Computed values

With r2SCAN-D4//ωB97X-D3(BJ), we obtain for gaseous InCl3 (name: indium trichloride) (remark: not checked against measurements) an IE_v of 11.07 eV, an AIE of 10.77 eV, a vertical first electron affinity of 1.18 eV, an adiabatic electron affinity of 2.54 eV and a vertical detachment energy (VDE) of the anion of 3.48 eV.
Calculations on wurtzite-structure AlN containing 4.17 at.% lithium and 8.33 at.% hafnium relative to total cations (σ = 0, single SQS configuration, Al42Hf4Li2N48) with r2SCAN+rVV10 (remark: this method missed its lab check) yield a thickness-extensional coupling factor squared, k_t² of 10.3 %.
With r2SCAN+rVV10, we obtain for the reaction Hf* + 4 Cl* + 4 HI(g) → Hf vacancy + HfI4(g) + 4 HCl(g) at a top Hf atom (originally bonded to 4 O and 3 Cl) on m-HfO2(-111) chlorinated to 9.2 Cl per nm² (lateral cell area of 1.31 nm²) (remark: this method missed its lab check on which materials etch; includes the strain of a crowded layer; may include a rearrangement of the surface) an overall reaction energy per removed atom of 2.06 eV.
Calculations on the aqueous cleavage of the B-N bond of B(OH)2-NHB(NH2)2 (a cluster model of boron nitride) by HF (3 added explicit waters, c(etchant) = 1 mol/L, associative path instead of the lowest path located) with ωB97M-V/C-PCM//B3LYP-D4 (remark: this method missed its lab check) yield a Gibbs free energy of activation ΔG‡ at 25 °C for the greatest climb from the reactants or any previously reached minimum of 69.0 kJ/mol.
Calculations on an F atom (bonded to C; F-C 1.39 Å) of intact adsorbed hexafluorobutadiene on bare amorphous InGaZnO4 substrate (0.86 nm⁻² coverage) with PBEsol ΔSCF on r2SCAN+rVV10 geometries (remark: its lab check passed, but had no case like this; one small patch, and a learned potential made the glass; a bond of the surface opens) yield a BE(F 1s) relative to E_vac of the surface prior to adsorption (single-line experimental calibration) of 691.46 eV.
Calculations on N_O in amorphous In-Ga-Zn-O (In:Ga:Zn = 5:1:6) (charge +1, as N bonded to an O, with O bonded to Zn at 2.02 Å, Zn at 2.12 Å, Zn at 2.39 Å, In at 2.55 Å, and N bonded to Zn at 1.96 Å, Zn at 1.99 Å, Zn at 2.02 Å, Zn at 2.06 Å) with r²SCAN (remark: a learned potential made the glass; the holes would rather be in the valence band) yield an O–N bond length of 1.641 Å, an ω_max of the defect (harmonic, host fixed) of 617 cm⁻¹, a Bader charge q_Bader of that O of -0.89 e and a Bader charge q_Bader of that N of -1.00 e.
Calculations on bis(ethylcyclopentadienyl)ruthenium adsorbed on a full inhibitor layer of 1-octanethiol (bound by OctSH → C8H17S* + ½ H2; 6.1 per nm²), less one molecule per cell, on clean Cu(111) (lateral cell area: 1.48 nm²) with transition-state theory on optB88-vdW//r2SCAN+rVV10 (remark: not checked against measurements; with estimated vibrations) yield a 150 °C rate constant for desorption as the intact molecule, as log10(k/s⁻¹) of 9.1, a 250 °C rate constant for desorption as the intact molecule, as log10(k/s⁻¹) of 10.9 and a 350 °C rate constant for desorption as the intact molecule, as log10(k/s⁻¹) of 12.0.
Calculations on vacancy-assisted diffusion of substitutional Sn on W sites in cubic wolfram (W) (space group Im-3m) (path: the lowest for long-range travel) with PBEsol (remark: this method missed its lab check) yield an energy barrier to migration with the cell volume changed hydrostatically by -1.5% of 2.241 eV, an energy barrier to migration with the cell volume changed hydrostatically by +1.5% of 2.198 eV, a diffusion barrier with -2% equibiaxial strain applied in the (110) plane (most favourable orientation) of 2.124 eV, a diffusion barrier with +2% equibiaxial strain applied in the (110) plane (most favourable orientation) of 2.136 eV, an Em under [100] uniaxial stress at -1% strain (most favourable orientation) of 2.202 eV and an Em under [100] uniaxial stress at +1% strain (most favourable orientation) of 2.197 eV.